Formula; Space group; System; Functional; Result
AlW14Zr; Pm-3m; treated as non-magnetic; PBE; "volumetric mass density 17.13 g/cc; crystal binding energy relative to isolated atoms 7.86 eV per atom; N(EF) 0.86 per eV per atom"
ClOF3; P2_1/m; -; diffusion Monte Carlo on cohesion (with LDA's fixed nodes, against r²SCAN+rVV10); DMC correction to the cohesive energy -0.36 eV per atom
Ce2SrBaO6; P2_1/m; -; r2SCAN; mean atomic volume 16.6 Å^3/atom
Cr4UC4; I4/m; -; r2SCAN; net magnetic moment μ 0.00 μ_B/atom
SrAl2Sn2; P-3m1; -; r2SCAN; mean atomic volume 28.1 Å^3/atom
FeNa5O4; Pmmn; -; r2SCAN; "largest atomic magnetic moment 3.65 μ_B; magnetization 0.00 T; E(lowest non-FM order) − E(FM) -1 meV per magnetic atom"
Al2SrGe2; P-3m1; -; r2SCAN; net magnetic moment μ 0.00 μ_B/atom
CrCoCs2S4; C2/m; -; r²SCAN+rVV10; mean atomic volume 28.1 Å^3/atom
Ni3Li5O8; P2/m; -; r2SCAN; formation enthalpy -1.60 eV per atom
VCs2F4; I4/mmm; -; r²SCAN+U; mean atomic volume 19.2 Å^3/atom
RuCoRe2; Pmm2; -; r2SCAN; "volumetric mass density 16.56 g/cc; energy relative to competing phases 42 meV/atom; crystal binding energy relative to isolated atoms 6.54 eV per atom; N(EF) 0.45 per eV per atom"
cubic perovskite KMnF3; Pm-3m; -; r²SCAN+U, by a search for non-collinear orders; M_tot (noncollinear) 0.00 μB per formula unit
tetragonal Pb2CsBr5; -; -; r²SCANh; mean atomic volume 35.3 Å^3/atom
K3CsB12H32; Pmm2; -; r2SCAN; mean atomic volume 10.2 Å^3/atom
NaB2F7; P2_1; treated as non-magnetic; PBE; formation enthalpy -2.89 eV per atom
CmWO3N; Cc; -; r²SCAN+rVV10; "volumetric mass density 10.29 g/cc; energy relative to competing phases 27 meV/atom; crystal binding energy relative to isolated atoms 6.80 eV per atom"